Calculations on tetragonal Al2CuNi [P4/mmm] with GGA-PBEsol yield an average DOS within approximately ±0.2 eV of the Fermi level of 0.236 states/eV per atom.
With revPBE, we obtain for tetragonal Al2CuAg2 [I4/mmm] an average DOS within approximately ±0.2 eV of the Fermi level of 0.191 states/eV per atom.
Calculations on cubic Co3LiC [Pm-3m] (FM state) with MS2 yield an average DOS within approximately ±0.2 eV of the Fermi level of 0.308 states/eV per atom, a spin polarization ratio near the Fermi energy of -14.99 % and a highest spin moment of any atom of 1.647 μ_B.
Calculations on hexagonal CdAu2Pt2Ge [P-6m2] with GGA-PBE yield an average DOS within approximately ±0.2 eV of the Fermi level of 0.394 states/eV per atom.